With r2SCAN meta-GGA, we obtain for Hf6NiAlSb (I4cm) a ΔEf of -0.39 eV/atom.

Calculations on hexagonal B6SiTa2Zr2 (P-6m2) with r2SCAN meta-GGA yield a ΔEf of -0.85 eV/atom.

With r²SCAN+rVV10, we obtain for rhombohedral Hf3N2 (R-3c) a ΔEf of -1.62 eV/atom.

With r2SCAN meta-GGA, we obtain for Hf3P (Cmcm) a ΔEf of -0.85 eV/atom.

With r2SCAN meta-GGA, we obtain for Ni4Be2Zn (I4mm) a ΔEf of -0.32 eV/atom.

With r2SCAN meta-GGA, we obtain for hexagonal CoRu7 (P-6m2) a ΔEf of 0.08 eV/atom.

Calculations on orthorhombic B2Ti2W (Cmmm) with r2SCAN meta-GGA yield a ΔEf of -0.66 eV/atom.

With r2SCAN meta-GGA, we obtain for monoclinic O12PbTa2TiY2 (P21) a ΔEf of -3.07 eV/atom.

Calculations on trigonal N3NaSi2 (P31) with HSEsol yield a ΔEf of -1.18 eV/atom.

Calculations on hexagonal Hf5NiSb3 (P63/mcm) with r²SCAN+rVV10 yield a ΔEf of -0.61 eV/atom.

Calculations on tetragonal Ir2Mg2Ti (I4/mmm) with r2SCAN meta-GGA yield a ΔEf of -0.71 eV/atom.

Calculations on trigonal Ga10HfLa10O36SiSr2 (P3) with r2SCAN meta-GGA yield a ΔEf of -3.03 eV/atom.

Calculations on tetragonal FGeLaRu (P4/nmm) with r2SCAN meta-GGA yield a ΔEf of -1.97 eV/atom.

Calculations on orthorhombic CoSiTa (Pnma) with r2SCAN meta-GGA yield a ΔEf of -0.68 eV/atom.

Calculations on tetragonal Be3Ru4Si (P4/mmm) with r2SCAN meta-GGA yield a ΔEf of -0.35 eV/atom.

With r2SCAN meta-GGA, we obtain for hexagonal Be4IrPt (P6222) a ΔEf of -0.60 eV/atom.